Simulation summary

| Formula | Case | Functional | Remark | Result |
|---|---|---|---|---|
| gaseous W(OOSi(OSiH3)3)Cl4 | - | ωB97M-V//ωB97X-D3(BJ) | - | ground-state multiplicity 2 |
| gaseous IrCp(CNMe)⁺ | cation of: (cyclopentadienyl)(methyl isocyanide)iridium | ωB97M-V//ωB97X-D3(BJ) | - | ground-state multiplicity 2 |
| gaseous BMe(NEtMe)⁻ | anion of: (ethylmethylamido)(methyl)boron | ωB97M-V//ωB97X-D3(BJ) | more diffuse functions might bind the anion more; the ion is at best metastable | ground-state multiplicity 1 |
| gaseous RhCp(PF3) | name: (cyclopentadienyl)(trifluorophosphine)rhodium | ωB97M-V//ωB97X-D3(BJ) | a ground state's spin is unsure | ground-state multiplicity 1 |
| gaseous Al(OEt) | name: ethoxoaluminium | ωB97M-V//ωB97X-D3(BJ) | - | ground-state multiplicity 1 |
| gaseous MoCpBr | name: bromo(cyclopentadienyl)molybdenum | ωB97M-V//ωB97X-D3(BJ) | - | ground-state multiplicity 3 |
| gaseous Pt(CH3)2(CO)2 | - | ωB97M-V//PBE0-D3(BJ) | - | spin multiplicity of the ground state 1 |
| gaseous PdO2⁻ | anion of: palladium dioxide | ωB97M-V//ωB97X-D3(BJ) | a ground state's spin is unsure; spin-contaminated | ground-state multiplicity 2 |
| gaseous V(NEtMe)⁻ | anion of: (ethylmethylamido)vanadium | ωB97M-V//ωB97X-D3(BJ) | - | ground-state multiplicity 4 |
| gaseous Ir(PF3)⁺ | cation of: (trifluorophosphine)iridium | ωB97M-V//ωB97X-D3(BJ) | - | ground-state multiplicity 3 |
| gaseous FeF2(CO)⁻ | anion of: carbonyldifluoroiron | ωB97M-V//ωB97X-D3(BJ) | spin-contaminated | ground-state multiplicity 4 |
| gaseous MoH3 | name: molybdenum trihydride | ωB97M-V//ωB97X-D3(BJ) | - | ground-state multiplicity 4 |
| gaseous Ir(O2CH)⁻ | rearranged, anion of: (formato)iridium | ωB97M-V//ωB97X-D3(BJ) | a ground state's spin is unsure | ground-state multiplicity 2 |
| gaseous Ge(NH2)2 | - | ωB97M-V//PBE0-D3(BJ) | - | spin multiplicity of the ground state 1 |
| gaseous Mo(OEt)⁻ | anion of: ethoxomolybdenum | ωB97M-V//ωB97X-D3(BJ) | - | ground-state multiplicity 5 |
| gaseous IrCp2⁻ | anion of: bis(cyclopentadienyl)iridium | ωB97M-V//ωB97X-D3(BJ) | - | ground-state multiplicity 1 |
| gaseous Cu(acac)2 | acac: acetylacetonate | ωB97M-V//ωB97X-D3(BJ) | - | ground-state multiplicity 2 |
| gaseous Mo(O)Et⁻ | anion of: ethyloxomolybdenum | ωB97M-V//ωB97X-D3(BJ) | a ground state's spin is unsure | ground-state multiplicity 3 |
| gaseous Ta(OMe)3⁻ | anion of: trimethoxotantalum | ωB97M-V//ωB97X-D3(BJ) | the ion is at best metastable | ground-state multiplicity 2 |
| gaseous RuOF4 | - | ωB97M-V//ωB97X-D3(BJ) | - | ground-state multiplicity 1 |
| gaseous AuCl | - | ωB97M-V//PBE0-D3(BJ) | - | spin multiplicity of the ground state 1 |
| gaseous MnBr⁻ | anion of: manganese monobromide | ωB97M-V//ωB97X-D3(BJ) | - | ground-state multiplicity 6 |
| gaseous V(NH2) | name: amidovanadium | ωB97M-V//ωB97X-D3(BJ) | - | ground-state multiplicity 5 |
| gaseous CoCl2(NH3) | - | ωB97M-V//PBE0-D3(BJ) | - | spin multiplicity of the ground state 4 |